Computed values

## rhombohedral CsICl2 (cesium dichloroiodate) (#166), (11-20) slab, 9.0 Å thick
HSE06@PBE results
calculated band gap: 3.15 eV

## orthorhombic NbWMo (#42)
DFT-r2SCAN results
lattice constant a: 3.195 Å
unit cell dimension b: 4.541 Å
unit-cell edge length c: 13.58 Å
ρ_calc: 12.56 g cm⁻³
average nearest-neighbour interatomic distance: 2.730 Å
shortest interatomic contact: 2.707 Å